Computed values

Crystal	Symmetry	System	Theory	Result
Na2KSbCl6	R3, No. 146	neutral potassium interstitial (K_i), 30-atom cell	GGA-PBEsol	net spin magnetization integrated over the cell 1 μB; largest on-site spin moment 0.388 μB
Zn3Cd3TeS3Se2	Cm, No. 8	-	PET-OMat-S (machine-learned potential)	atomic volume 25.8 Å3/atom